Crystal, Space group, Method, Result
SrZnP2, Pnma, r²SCAN, average partial charge on strontium by Bader partitioning 1.43 e; average partial charge on zinc by Bader partitioning 0.58 e; average partial charge on phosphorus by Bader partitioning -1.01 e
CoPd, Pmma, r²SCAN, average partial charge on cobalt by Bader partitioning 0.40 e; average partial charge on palladium by Bader partitioning -0.40 e
ordered Hf0.5Zr1.5Se3, C2/m, r²SCAN, average partial charge on hafnium by Bader partitioning 1.90 e; average partial charge on zirconium by Bader partitioning 1.80 e; average partial charge on selenium by Bader partitioning -1.22 e
BaCaAgBi, F-43m, r2SCAN+rVV10, average partial charge on barium by Bader partitioning 1.18 e; average partial charge on calcium by Bader partitioning 1.38 e; average partial charge on silver by Bader partitioning -0.94 e; average partial charge on bismuth by Bader partitioning -1.62 e
RbZnCl3, Cmc21, r2SCAN+rVV10, average partial charge on rubidium by Bader partitioning 0.89 e; average partial charge on zinc by Bader partitioning 1.15 e; average partial charge on chlorine by Bader partitioning -0.68 e
Ag6SeSF2, P1, r²SCAN, average partial charge on silver by Bader partitioning 0.44 e; average partial charge on selenium by Bader partitioning -0.42 e; average partial charge on sulfur by Bader partitioning -0.70 e; average partial charge on fluorine by Bader partitioning -0.76 e
Heusler Rh2MnSn, -, r²SCAN, average partial charge on rhodium by Bader partitioning -0.76 e; average partial charge on manganese by Bader partitioning 0.86 e; average partial charge on tin by Bader partitioning 0.66 e
C24H26CuO4, P-1, r2SCAN+rVV10, average partial charge on copper by Bader partitioning 1.20 e; average partial charge on hydrogen by Bader partitioning 0.04 e; average partial charge on carbon by Bader partitioning 0.10 e; average partial charge on oxygen by Bader partitioning -1.19 e
La2YAg, P4mm, r²SCAN, average partial charge on lanthanum by Bader partitioning 0.31 e; average partial charge on yttrium by Bader partitioning 0.99 e; average partial charge on silver by Bader partitioning -1.57 e
U2IrC2, I4/mmm, r²SCAN, average partial charge on uranium by Bader partitioning 1.87 e; average partial charge on iridium by Bader partitioning -0.67 e; average partial charge on carbon by Bader partitioning -1.53 e
V3SBr7, Cm, r2SCAN+U+rVV10, average partial charge on vanadium by Bader partitioning 1.60 e; average partial charge on sulfur by Bader partitioning -0.92 e; average partial charge on bromine by Bader partitioning -0.56 e
Y4Rh4Ga, C2/m, r²SCAN, average partial charge on yttrium by Bader partitioning 1.62 e; average partial charge on rhodium by Bader partitioning -1.61 e; average partial charge on gallium by Bader partitioning -0.02 e